Mg-Hf-Zr compound Mg2HfZr2 in I4/mmm by r2SCAN meta-GGA -> density 6.01 g/cm³, energy above competing phases -4 meV/atom, cohesive energy 4.27 eV/atom, states at Fermi level 0.69 per eV per atom
strontium calcium tin oxide (Sr3CaSn4O12) in Pm by Meep, on r2SCAN with the gap of HSE06 -> wire-grid extinction ratio at 248 nm 5.1 dB, wire-grid transmittance at 248 nm 80 %